Simulation summary

With DFT-PBE, we obtain for La5Pb3I (P63/mcm) a D_calc of 7.89 g/cc, a formation energy ΔE_cp relative to the most competing phases of -21 meV atom⁻¹, an E_coh of 4.24 eV atom⁻¹ and a density of states at the Fermi level of 0.76 per eV per atom.

With DFT-r2SCAN, we obtain for ErIr2In (P63/mmc) a D_calc of 14.26 g/cc and a density of states at the Fermi level of 1.034 per eV per atom.

Calculations on KBe4As2Se2 (Amm2) with rev-vdW-DF2 yield a D_calc of 3.35 g/cc, a formation energy ΔE_cp relative to the most competing phases of 89 meV atom⁻¹ and a density of states at the Fermi level of 0.24 per eV per atom.

With r²SCAN+rVV10, we obtain for AcBiFe2O6 (Pmc21) a D_calc of 8.54 g/cc, a formation energy ΔE_cp relative to the most competing phases of 7 meV atom⁻¹ and an E_coh of 5.52 eV atom⁻¹.

In the lab, CrO3 (orthorhombic, Ama2) shows a density of 2.81 g/cm³. With r²SCAN+U+rVV10, we obtain for CrO3 (P-1) a D_calc of 3.38 g/cc and a formation energy ΔE_cp relative to the most competing phases of 175 meV atom⁻¹.

With DFT-r2SCAN, we obtain for TiP2Se3S3 (P-3) a D_calc of 3.14 g/cc, a formation energy ΔE_cp relative to the most competing phases of 16 meV atom⁻¹ and an E_coh of 3.70 eV atom⁻¹.

With DFT-r2SCAN, we obtain for CaNb2O4 (Pnnm) a D_calc of 5.48 g/cc, a formation energy ΔE_cp relative to the most competing phases of 53 meV atom⁻¹ and an E_coh of 6.63 eV atom⁻¹.

Calculations on LiW6Ge (Pm-3) with DFT-r2SCAN yield a D_calc of 16.31 g/cc, a formation energy ΔE_cp relative to the most competing phases of 329 meV atom⁻¹, an E_coh of 6.40 eV atom⁻¹ and a density of states at the Fermi level of 0.27 per eV per atom.

Calculations on HfVCrAl (F-43m) with r²SCAN+rVV10 yield a D_calc of 7.87 g/cc, a formation energy ΔE_cp relative to the most competing phases of -53 meV atom⁻¹ and an E_coh of 5.08 eV atom⁻¹.

Calculations on Ag2TiF8 (P-1) with r²SCAN+U yield a D_calc of 3.61 g/cc.

Calculations on K2ZnI4 (P21/m) with DFT-PBE yield a D_calc of 3.48 g/cc, a formation energy ΔE_cp relative to the most competing phases of -3 meV atom⁻¹ and an E_coh of 2.28 eV atom⁻¹.

With DFT-r2SCAN, we obtain for NbV4C4 (I4/m) a D_calc of 6.15 g/cc, a formation energy ΔE_cp relative to the most competing phases of 76 meV atom⁻¹, an E_coh of 6.76 eV atom⁻¹ and a density of states at the Fermi level of 0.69 per eV per atom.

Calculations on LaUO4 (I41/a) with DFT-PBE yield a D_calc of 8.73 g/cc, a formation energy ΔE_cp relative to the most competing phases of 53 meV atom⁻¹, an E_coh of 7.20 eV atom⁻¹ and a density of states at the Fermi level of 1.10 per eV per atom.

With r²SCAN+D4, we obtain for YBiCl6 (P-6) a D_calc of 4.32 g/cc and a formation energy ΔE_cp relative to the most competing phases of 8 meV atom⁻¹.

With DFT-PBE, we obtain for LiIr (P-6m2) a D_calc of 12.22 g/cc, an E_coh of 4.72 eV atom⁻¹ and a density of states at the Fermi level of 0.58 per eV per atom.

With DFT-r2SCAN, we obtain for NiIr3Si2 (P21/m) a D_calc of 14.92 g/cc, a formation energy ΔE_cp relative to the most competing phases of 54 meV atom⁻¹, an E_coh of 6.41 eV atom⁻¹ and a density of states at the Fermi level of 0.53 per eV per atom.

Calculations on KSrNb2O6 (P4/mmm) with DFT-r2SCAN yield a D_calc of 5.24 g/cc, a formation energy ΔE_cp relative to the most competing phases of -36 meV atom⁻¹, an E_coh of 6.24 eV atom⁻¹ and a density of states at the Fermi level of 0.18 per eV per atom.

With DFT-r2SCAN, we obtain for Cu3Tc4O12 (Im-3) a D_calc of 6.38 g/cc, an E_coh of 5.09 eV atom⁻¹ and a density of states at the Fermi level of 0.23 per eV per atom.

With r²SCAN+U, we obtain for Ba4MnO5 (Immm) a D_calc of 6.00 g/cc, a formation energy ΔE_cp relative to the most competing phases of 38 meV atom⁻¹ and a density of states at the Fermi level of 0.07 per eV per atom.

With DFT-PBE, we obtain for NaCuTe (F-43m) a D_calc of 5.30 g/cc, a formation energy ΔE_cp relative to the most competing phases of 94 meV atom⁻¹ and an E_coh of 2.75 eV atom⁻¹.

Experiment gives WS2 (P63/mmc) a density of 7.5 g/cm³ (C7) and a cohesive energy of 5.78 eV per atom. With DFT-r2SCAN, we obtain for tungstenite (WS2) (P63/mmc) a D_calc of 7.19 g/cc, a formation energy ΔE_cp relative to the most competing phases of -907 meV atom⁻¹ and an E_coh of 5.53 eV atom⁻¹.

Measurements on BeTe (F-43m) find a cohesive energy of 661 kJ/mol, or 3.43 eV per atom (heats of formation). Measurements on BeTe (zincblende, F-43m) find a density of 5.09 g/cm³ (calculated (X-ray) density). With DFT-r2SCAN, we obtain for wurtzite BeTe (P63mc) a D_calc of 5.01 g/cc, a formation energy ΔE_cp relative to the most competing phases of 6 meV atom⁻¹ and an E_coh of 3.49 eV atom⁻¹.

Experiment gives MnS (P63mc) a density of 3.28 g/cm³ (γ, X-ray density). Experiment gives MnS (Fm-3m) a cohesive energy of 4.03 eV per atom. Calculations on gamma-MnS (P63mc) with DFT-r2SCAN yield a D_calc of 3.38 g/cc, a formation energy ΔE_cp relative to the most competing phases of -96 meV atom⁻¹ and an E_coh of 4.21 eV atom⁻¹.

With DFT-r2SCAN, we obtain for Ir2Sn3Bi3 (R-3) a D_calc of 10.33 g/cc, a formation energy ΔE_cp relative to the most competing phases of 148 meV atom⁻¹, an E_coh of 3.90 eV atom⁻¹ and a density of states at the Fermi level of 0.61 per eV per atom.

Calculations on TiPdGe (P-62m) with DFT-PBE yield a D_calc of 7.92 g/cc, a formation energy ΔE_cp relative to the most competing phases of 27 meV atom⁻¹, an E_coh of 4.93 eV atom⁻¹ and a density of states at the Fermi level of 0.42 per eV per atom.

Calculations on Sr2MnFeO5 (P4/mmm) with DFT-r2SCAN yield a D_calc of 5.35 g/cc, an E_coh of 5.33 eV atom⁻¹ and a density of states at the Fermi level of 0.074 per eV per atom.

Calculations on Na2CuSb (Cmcm) with DFT-r2SCAN yield a D_calc of 3.94 g/cc, a formation energy ΔE_cp relative to the most competing phases of 21 meV atom⁻¹ and an E_coh of 2.53 eV atom⁻¹.

With DFT-r2SCAN, we obtain for Sr3Zn5 (Fdd2) a D_calc of 4.33 g/cc, an E_coh of 1.77 eV atom⁻¹ and a density of states at the Fermi level of 0.725 per eV per atom.

Calculations on Na3Mn5O10 (C2/m) with r²SCAN+U yield a D_calc of 4.00 g/cc.

With DFT-r2SCAN, we obtain for ScNi3B (Pm-3m) a D_calc of 6.59 g/cc, an E_coh of 5.24 eV atom⁻¹ and a density of states at the Fermi level of 0.73 per eV per atom.

Calculations on CaMgSi (Pnma) with r²SCAN+rVV10 yield a D_calc of 2.26 g/cc, a formation energy ΔE_cp relative to the most competing phases of -89 meV atom⁻¹ and an E_coh of 3.46 eV atom⁻¹.

Experiment gives Ni3Sn2S2 (R-3m) a density of 6.97 g/cm³ (rhombohedral, calculated from X-ray cell). Calculations on shandite-type Ni3Sn2S2 (R-3m) with r²SCAN+rVV10 yield a D_calc of 7.08 g/cc, a formation energy ΔE_cp relative to the most competing phases of 3 meV atom⁻¹, an E_coh of 4.39 eV atom⁻¹ and a density of states at the Fermi level of 0.40 per eV per atom.